DFT results

MoTe8W3 (space group No. 187), -2.4% uniaxial strain along [11-20]
functional: PBEsol
remark: doubtful
effective mass of electrons: 0.44 mₑ

orthorhombic ZnSiN2 (space group Pna21), -3% uniaxial strain along [001]
functional: GLLB-SC
effective mass of electrons: 0.34 mₑ

GeIn2O7Si (space group No. 8)
functional: PBE+rVV10L
effective mass of electrons: 0.29 mₑ

GaO4YZn (space group No. 160), -1.6% biaxial strain in the (10-10) plane
functional: PBEsol
effective mass of electrons: 0.35 mₑ